Simulation summary

ThMn12B6 (C2/m) by DFT-r2SCAN -> density 7.38 g/cm³, energy above competing phases 75 meV/atom, cohesive energy 4.53 eV/atom, states at Fermi level 0.56 per eV per atom
Mn3FeB4 (Pm) by DFT-PBE -> density 6.63 g/cm³, energy above competing phases -5 meV/atom, cohesive energy 5.67 eV/atom, states at Fermi level 0.42 per eV per atom
LiYSn (P63mc) by DFT-PBE -> density 5.10 g/cm³, energy above competing phases -71 meV/atom, cohesive energy 3.67 eV/atom, states at Fermi level 0.23 per eV per atom
LiMgTl2 (R-3m) by DFT-r2SCAN -> density 7.77 g/cm³, cohesive energy 1.98 eV/atom, states at Fermi level 0.38 per eV per atom
CdNiCrO4 (Imma) by r2SCAN+U -> density 6.03 g/cm³, energy above competing phases 47 meV/atom, states at Fermi level 0.33 per eV per atom
Fe3CrO6 (R32) by r2SCAN+U -> density 5.22 g/cm³, energy above competing phases 10 meV/atom
Ba4As3 (I-43d) by HSEsol -> density 5.41 g/cm³, energy above competing phases 77 meV/atom
KTaSe3 (C2/m), spin-unpolarized by r2SCAN+rVV10 -> density 5.77 g/cm³, cohesive energy 4.54 eV/atom
YPd2In (Fm-3m) by DFT-PBE -> density 8.79 g/cm³, energy above competing phases -21 meV/atom, cohesive energy 4.30 eV/atom, states at Fermi level 0.52 per eV per atom
As3PTeS4 (P-1) by r2SCAN+rVV10 -> density 3.56 g/cm³, energy above competing phases 78 meV/atom, cohesive energy 3.14 eV/atom
Co2BeSi (P21) by DFT-r2SCAN -> density 6.53 g/cm³, cohesive energy 4.79 eV/atom, states at Fermi level 0.638 per eV per atom
Bi2WO6 (Aea2) by r2SCAN+U -> density 9.23 g/cm³, energy above competing phases -42 meV/atom [expt.: Bi2WO6 (Pca21): density = 9.5 g/cm³]
GdPtSb (P-62m) by DFT-PBE -> density 11.39 g/cm³, energy above competing phases 151 meV/atom, cohesive energy 5.00 eV/atom, states at Fermi level 0.54 per eV per atom
KScTi2O6 (Pmc21) by r2SCAN+U -> density 4.14 g/cm³, energy above competing phases 86 meV/atom
Li2ZnTiO4 (Pc) by DFT-r2SCAN -> density 3.57 g/cm³, cohesive energy 5.12 eV/atom
KLi4Eu2P4 (Immm) by DFT-r2SCAN -> density 3.77 g/cm³, energy above competing phases 33 meV/atom, cohesive energy 3.24 eV/atom, states at Fermi level 0.61 per eV per atom
Na3B3O4(OH)4 (Cc) by r2SCAN+rVV10 -> density 2.34 g/cm³, energy above competing phases 0 meV/atom, cohesive energy 5.05 eV/atom
half-Heusler ZrPdPb (F-43m) by DFT-r2SCAN -> density 10.07 g/cm³, energy above competing phases -106 meV/atom, cohesive energy 4.84 eV/atom
TlNO2 (P3121) by r2SCAN+rVV10 -> density 6.60 g/cm³, energy above competing phases 151 meV/atom, cohesive energy 3.69 eV/atom [expt.: TlNO2 (CsCl type, Pm-3m): density = 5.7 g/cm³ (single crystal, displacement in xylene)]
K4BaU3O12 (Im-3m) by DFT-r2SCAN -> density 5.80 g/cm³, energy above competing phases 35 meV/atom, cohesive energy 5.79 eV/atom
LiYTe2 (I41/amd) by r2SCAN+rVV10 -> density 5.10 g/cm³, cohesive energy 4.25 eV/atom
HfFe2Be3 (P6/mmm) by DFT-r2SCAN -> density 7.55 g/cm³, energy above competing phases 137 meV/atom, cohesive energy 4.62 eV/atom, states at Fermi level 0.54 per eV per atom
KAgSe (P4/nmm) by r2SCAN+rVV10 -> density 4.93 g/cm³, cohesive energy 3.06 eV/atom [expt.: density = 4.84 g/cm³ (PbFCl type, X-ray density, X-ray diffraction)]
NOBr (Pnma) by r2SCAN+D4 -> density 2.70 g/cm³, energy above competing phases 181 meV/atom